Computed values

According to r²SCAN on HSE06 geometries, Tc on Hf's site in monoclinic HfO2 (P21/c) (charge +2, spin 1/2, about C1 symmetry, nucleus: Hf with 7 O at 2.04 to 2.25 Å, 3.42 Å from the atom with the most spin) has a N↑ − N↓ in the atom's Voronoi cell of 0.006 electrons.
According to HSE06 ΔSCF on r²SCAN+rVV10 geometries, a C atom (in a molecule with no bond to the surface; bonded to O and 3 C) of intact adsorbed tBuOH on α-cristobalite SiO2(101) with 4.9 single silanols per nm² (coverage 0.61 per nm²) (remark: its lab check passed, but had no case like this) has a C 1s core ionization energy (relative to the vacuum level of the surface with no adsorbate, calibrated using one experimental peak) of 292.56 eV.
At the DD-PBE0 on HSE06 geometries level, Ga on Al's site next to La on Al's site in α-Al2O3 (R-3c) (charge -1, spin 1/2, about C1 symmetry, nucleus: Al with 6 O at 1.84 to 1.98 Å, 3.67 Å from the atom with the most spin) (remark: this charge is never the stable one; the isotropic part lacks core polarization) shows a ²⁷Al isotropic hyperfine coupling constant of 6.35 MHz and a ²⁷Al anisotropic hyperfine constant b (A∥ = a + 2b) of 0.36 MHz.